First-principles data

## ordered In0.75Al0.25P0.75Sb0.125As0.125 (space group Cm)
LAK results
remark: doubtful: it includes the strain energy of another functional's geometry
excess enthalpy over a mechanical mixture of Aem2 In3AlP3As and Aem2 In3AlP3Sb: 3.914 meV per atom